First-principles data

According to LAK on r2SCAN geometries, a Ga atom (with a share of the trapped electrons; neighbours O at 1.87, 1.88 and 1.91 Å; nearest metal In at 2.73 Å; 2.6 Å from the defect) at interstitial H (charge -1; as a hydroxyl; nearest metals Ga at 2.6 Å, In at 2.7 Å, In at 2.7 Å, Zn at 2.8 Å and Zn at 2.8 Å) in amorphous In-Ga-Zn oxide (In:Ga:Zn = 3:1:2) (remark: such values missed their lab check; a learned potential made the glass; metals trap two of the electrons, and in HSE06 such forms are almost never as stable as charge +1; includes a lasting rearrangement of the glass) has a quadrupole coupling C_Q of ⁷¹Ga of 17.6 MHz and a field-gradient asymmetry η of 0.40.
At the TASK on r2SCAN geometries level, wurtzite CdSe (P63mc) with Cl on 2.78% of the Se sites (4.9×10²⁰ cm⁻³) (periodic array of neutral dopants, at the undoped r2SCAN+rVV10 lattice, no spin-orbit coupling) (remark: the same calculation in HSE06 missed its lab check) shows a calculated change in the band gap on doping (between the host-like band edges) of -0.048 eV.
At the harmonic transition-state theory on optB88-vdW//rev-vdW-DF2 level, *COH → *CO + *H on the Hf/N-terminated HfN(100) facet (remark: the same calculation in rev-vdW-DF2 missed its lab check on barriers) shows a log10 of the forward rate constant in s⁻¹ (200 °C) of 5.3, a log10 of the forward rate constant in s⁻¹ (300 °C) of 6.6, a log10 of the forward rate constant in s⁻¹ (400 °C) of 7.5 and a log10 of the backward rate constant in s⁻¹ (300 °C, per site at unit coverages) of -9.9.
At the PBEsol ΔSCF on HSE06 geometries level, an O atom (bonded to 1 H at 0.97 Å and 2 In at 2.09 to 2.18 Å; bonded to the added H; 2.7 Å into the amorphous In2O3 from the interface) at interstitial H (charge +1; 2.1 Å into the amorphous In2O3 from the interface) in a stack of all-amorphous HfO2-on-In2O3 stack (remark: atoms' shifts narrowly missed their lab check; one small model of the interface) shows a core-level O 1s binding-energy shift (relative to the mean line inside the amorphous In2O3 without the defect) of 1.55 eV, an initial-state part of the O 1s shift (relative to the mean line inside the amorphous In2O3 without the defect) of 0.71 eV and a final-state (screening) part of the O 1s shift (relative to the mean line inside the amorphous In2O3 without the defect) of 0.84 eV.
According to r2SCAN on r2SCAN+rVV10 geometries, an N atom (bonded to 2 C and Zr, and to Si of the surface; one of 3 alike) of intact adsorbed Zr(NMe2)4 on bare β-Si3N4(0001) (coverage 0.67 per nm²) (remark: the surface is metastable, as it has a lower form; partly dissociated, with a bond stretched by over 18%) has a Bader charge of N (ground state) of -1.51 e, a Bader charge of N (with the core hole, counting its charge) of -1.32 e and an adsorbate's gain of Bader electrons with the core hole (which overstates the charge transfer) of 0.22.
At the r2SCAN on HSE06 geometries level, a P vacancy defect complexed with Cd on the Ga site in zinc-blende gallium phosphide (charge +1, spin 1/2, about Cs symmetry, nucleus: Cd with 3 P at 2.49 Å, part of the defect, 3.96 Å from the atom with the most spin) (remark: this charge is never the stable one; the isotropic part lacks core polarization) shows an isotropic ¹¹¹Cd hyperfine coupling a of -52.7 MHz and an axial ¹¹¹Cd hyperfine coupling b (A∥ = a + 2b) of -26.1 MHz.
According to r2SCAN on HSE06 geometries, S on the N site complexed with Ca on the Ga site in wurtzite gallium nitride (charge +1, spin 1/2, about Cs symmetry, nucleus: S with 3 Ga at 2.23 to 2.24 Å and 1 Ca at 2.53 Å, part of the defect, 3.55 Å from the atom with the most spin) (remark: the isotropic part lacks core polarization) has an isotropic ³³S hyperfine coupling a of -0.23 MHz and an axial ³³S hyperfine coupling b (A∥ = a + 2b) of 0.74 MHz.
According to r2SCAN meta-GGA, an O atom (bonded to 2 Ga and 1 Zn; 3.32 Å from the defect) at an O vacancy (charge +2; the missing O was bonded to 2 In, 1 Ga and 1 Zn; nearest metals Ga at 2.0 Å, In at 2.1 Å, Zn at 2.2 Å, In at 2.2 Å and In at 3.4 Å) in amorphous 3:2:1 indium-gallium-zinc oxide (remark: not checked against measurements; a learned potential made the glass; without the cell's charged background, about 0.2 eV higher per unit of positive charge; with the core hole its sign may differ) has an initial-state O 1s binding-energy shift (relative to its element's mean in the defect-free film) of 0.43 eV and an initial-state O 1s binding-energy shift (relative to the same atom without the defect) of 0.14 eV.
According to PBEsol on rescaled r2SCAN geometries, an extra N atom in amorphous Ta50Si20N30 (in one cell, at the highest saddle of the easiest endless path, with nearby atoms Si 1.70, Si 1.78, Ta 2.11, Ta 2.19 Å away, without zero-point energy) (remark: not checked against measurements; the glass itself settled at a site, which makes this unsure; exchange with the host's own atoms wasn't searched, and may be easier; for H in metallic glasses such barriers are mostly above the measured ones; a learned potential made the glass) has an activation energy of diffusion of 2.55 eV.
According to HSE06 hybrid DFT, an Al interstitial in α-alumina (R-3c) (overall spin moment 1 μB when the defect charge is 0, 0 μB when it is -1, metastable arrangement when it is 0) (remark: such values missed their lab check) has an emission width at 0 K (hole capture at charge -1) of 0.65 eV.
According to HSE06 ΔSCF on r2SCAN+rVV10 geometries, a C atom (in C6H18HfN3; bonded to 3 H and N; one of 6 alike) of the adsorbed product of the step O-H* + Hf(NMe2)4 → O-Hf(NMe2)3* + HNMe2 on amorphous HfO2 with 6.7 OH per nm² (coverage 0.84 per nm²) (remark: not checked against measurements; one small patch, and a learned potential made the glass; the product may have lower forms) has a core-level C 1s binding-energy shift (relative to C bonded to 3 H and N in gaseous Hf(NMe2)4, a mean over 8 such atoms) of -0.70 eV.
At the r2SCAN meta-GGA level, a F interstitial complexed with B on the C site in 4H-silicon carbide (polytype 4H, total charge Q = +4, local symmetry Cs) shows a mean distance from B to 3 C neighbours (for the defect's B, 96-site cell, one k-point) of 1.758 Å, a bond length F-Si (the shortest at the defect, 96-site cell, one k-point) of 1.733 Å and a net spin moment of 0 μB.
At the optB88-vdW//rev-vdW-DF2 level, the decomposition of *IrCl(CO)3 to *IrCl(CO)2 and *CO on C2H5-modified Ir(111) (C2H5 coverage 3.9 nm⁻²) (lateral cell area: 1.03 nm²) (remark: the same calculation in rev-vdW-DF2 missed its lab check on clean surfaces' barriers; the layer rearranges into a higher form than its reference, and a lower one may exist) shows an energy of the transition state relative to the gas-phase reactant of -2.16 eV and an energy of the transition state less that on the clean surface, both relative to the gas of 1.05 eV.
At the ωB97M-V/C-PCM//B3LYP-D4 level, the aqueous cleavage of the Ge-Ge bond of Ge(OH)2F-GeH3 (a cluster model of germanium) by HF2⁻ (3 further explicit waters, etchant at 1 mol/L, associative path) (remark: this method missed its lab check; the change with temperature is unreliable; B3LYP-D4 and ωB97M-V disagree, so the saddle may be misplaced; ωB97M-V's barriers for Ge and SiGe are far above those from measured etch rates) shows a log10 of the Eyring rate per bond in s⁻¹ (80 °C, 1 mol/L of etchant) of -6.8.
According to LC-ωPBE-D3(BJ)/SMD//B3LYP-D4, Sn-O bond breaking by H2O in the water-solvated Sn(OH)3-OSn(OH)3 cluster model of SnO2 (pure-water hydrolysis, 3 explicit water molecules added) (remark: this method missed its lab check; includes the metal's uptake of water; the metal may hold too few waters; forms with a further bridge, which can be much lower, were left out) has a Gibbs energy of the reactant complex relative to the separated reactants (25 °C) of -91.3 kJ/mol, a Gibbs energy of the transition state relative to the separated reactants (Sn-O breaks, 25 °C) of -43.3 kJ/mol and a Gibbs energy of the product complex relative to the separated reactants (25 °C) of -56.9 kJ/mol.
According to DD-PBE0 on HSE06 geometries, a Ti substitutional in diamond (carbon) (charge +1, spin 1/2, about C1 symmetry, nucleus: C with 4 C at 1.48 to 1.57 Å, 2.68 Å from the atom with the most spin) has an isotropic ¹³C hyperfine coupling a of 7.85 MHz, an axial ¹³C hyperfine coupling b (A∥ = a + 2b) of 0.63 MHz and a net spin on the atom (in its Voronoi cell) of 0.004 electrons.
According to DFT (PBEsol), diffusion of the pair of substitutional F and a vacancy on N sites along the (10-12) twin boundary in WC-type TaN (remark: not checked against measurements) has a migration barrier (along [1-210]) of 3.17 eV, a migration barrier (along [10-1-1]) of 5.22 eV, a migration barrier in the easiest direction minus the bulk's of -0.36 eV and a migration barrier in the easiest direction minus the bulk's, plus the segregation energy of -5.31 eV.
At the RPBE on rescaled r2SCAN geometries level, an excess oxygen atom in a-Ru50Zr50 (in one cell, at the most stable site, with nearby atoms Zr 2.18, Zr 2.18, Zr 2.22, Ru 2.23, Zr 2.33, Zr 2.60 Å away, without zero-point energy) (remark: not checked against measurements; a learned potential made the glass) shows a solution energy at the most stable site (per atom, from triplet O2 gas) of -3.96 eV.
According to HSE06 on r2SCAN geometries, an In atom (bonded to 6 O; 3.58 Å from the defect) at interstitial H (charge -1; as H on metal; nearest metals In at 2.0 Å, In at 2.0 Å, Ga at 3.0 Å, Ga at 3.2 Å and In at 3.5 Å) in amorphous In-Ga oxide (In:Ga = 2:1) (remark: such values missed their lab check, which had only other elements; a learned potential made the glass; usually not the lowest form at this charge; includes a lasting rearrangement of the glass) has a quadrupole coupling C_Q of ¹¹⁵In of 174 MHz.
At the r2SCAN meta-GGA level, a metal with a share of the trapped electrons at an O vacancy holding one H (charge -1; with two electrons trapped on metals) in amorphous 2:1:3 indium-gallium-zinc oxide (remark: such values missed their lab check; a learned potential made the glass; most sites may ionize in a larger cell; some sites include a lasting rearrangement of the glass; most sites are probably less stable than at charge +1) shows a size of the quadrupole coupling C_Q of ⁷¹Ga (mean over 6 sites where that is Ga) of 18.7 MHz, a size of the quadrupole coupling C_Q of ⁷¹Ga (lowest of 6 sites where that is Ga) of 14.9 MHz, a size of the quadrupole coupling C_Q of ⁷¹Ga (highest of 6 sites where that is Ga) of 25.6 MHz and a scatter (1σ) of the size of the quadrupole coupling C_Q of ⁷¹Ga (over 6 sites where that is Ga) of 4.2 MHz.
At the r2SCAN meta-GGA level, an O atom (bonded to 1 In and 2 Ga; 2.88 Å from the defect) at an O vacancy holding two H (charge +2; as one H on metal and a hydroxyl; the missing O was bonded to 2 Ga and 1 Zn; nearest metals Ga at 1.7 Å, Zn at 2.1 Å, Ga at 2.9 Å, Ga at 3.1 Å and Zn at 3.3 Å) in amorphous 1:2:1 indium-gallium-zinc oxide (remark: not checked against measurements; a learned potential made the glass; includes a lasting rearrangement of the glass; without the cell's charged background, about 0.2 eV higher per unit of positive charge; with the core hole its sign may differ) shows an initial-state O 1s binding-energy shift (relative to its element's mean in the defect-free film) of 0.03 eV and an initial-state O 1s binding-energy shift (relative to the same atom without the defect) of 0.05 eV.
At the harmonic transition-state theory on r2SCAN+rVV10//rev-vdW-DF2 level, the reaction ScBr3* + Si* → ScBr2* + SiBr* on Sc/Si-terminated ScSi(010) (axes c < a < b) (remark: the same calculation in rev-vdW-DF2 missed its lab check on barriers; an adsorbate has partly split) shows a log10 of the backward rate constant in s⁻¹ (300 °C, per site at unit coverages) of 10.6.
According to rev-vdW-DF2, an ordered monolayer of the thiol C18H38S (R-SH → RS* + ½ H2, R = octadecyl) on bare Co(0001) surface (Γ = 5.44 molecules nm⁻², 2/cell) (remark: this kind of calculation missed its lab check) has a monolayer thickness (from the uncoated surface's top atom to the molecules', not counting H) of 23.5 Å.
At the binary-encounter-Bethe (BEB) theory on Hartree-Fock orbitals with an ωB97M-V threshold level, gaseous TeH(NiPr2) (name: (diisopropylamido)hydridotellurium) (remark: this method missed its lab check) shows a peak total electron-impact ionization cross section of 23.7 Å².